cristobalite-type PNO [I2₁2₁2₁, no. 24] ((010)-plane biaxial strain: -1%) was studied in r2SCAN meta-GGA (remark: without LO-TO splitting), where its highest Γ-point phonon frequency equals 1287 cm⁻¹. Within PET-OMat-S (machine-learned potential), V3WGa2C2 [P3m1] is found to have a ΔEf of -0.42 eV per atom. K₂Li₂ThS₄ [C2/m, no. 12] was studied in optB86b-vdW (remark: doubtful), where its average electron effective mass equals 0.95 m_0. Within HSE06 hybrid DFT, Sr₂MnO₂F₂ [I4/mmm, no. 139] (remark: not the ground state; doubtful: the run may have ended in a false, metastable or unconverged electronic or spin state) is found to have a largest local spin magnetic moment μ_spin of 2.729 μB. Ba₂SrZn₃O₆ [C2, no. 5] was studied in HISS, where its cell volume per atom equals 16.0 Å³ per atom. B19′ TiPd was studied in PBEsol+DMFT, where its largest long-lived d-shell local moment in the paramagnetic state equals 0.287 μB, its maximum instantaneous local moment of a d shell equals 1.674 μB and its quasiparticle mass enhancement equals 1.258. In3AlP4 [I-42m] (-0.8% biaxial strain in the (100) plane) was studied in r2SCAN meta-GGA, where its cell volume per atom equals 24.1 Å³ per atom. Within DFT-LDA, InOF [P2₁/c, no. 14] (remark: doubtful: it includes the strain energy of another functional's geometry) is found to have a ΔEf of -2.28 eV per atom. Within HSE06 hybrid DFT, WVSi4 [P4/nmm] is found to have a cell volume per atom of 12.9 Å³ per atom. Within PET-OMat-S (machine-learned potential), BaSrSnGe [Amm2, no. 38] is found to have an incompressibility of 30 GPa. In3Ga3Al2P8 [R3m] was studied in DFT (PBEsol), where its cell volume per atom equals 22.1 Å³ per atom. Within PET-OMat-S (machine-learned potential), AgYTe₂ [R3m, no. 160] is found to have an elastic stiffness c44 of 1.43 GPa, a ν (Hill average) of 0.335, a speed of sound (longitudinal, polycrystalline) of 1.891 km s⁻¹, an isotropic aggregate VS of 0.941 km s⁻¹ and a Debye temperature from elastic wave velocities of 93.03 K.